| crystal | symmetry | method | bulk modulus [GPa] |
|---|---|---|---|
| Sn4SSe2Te | #65 | PET-OMat-S (machine-learned potential) | 45 |
| VTaTi2C4 | #10 | PET-OMat-S (machine-learned potential) | 270 |
| Pt2Zn2Ga | P-3m1 | PBEsol | 152 |
| YNa2RbCl6 | #146 | PBEsol | 17 |